First-principles data

According to GGA-PBEsol, Sn₂Ge₃C₅Si₂ (P1, triclinic) (remark: doubtful: the cell and its end members may not have kept one structure) has a mixing energy relative to SnGe₄Si and SnC₄Si in the Cm structure of 116.8 meV per atom.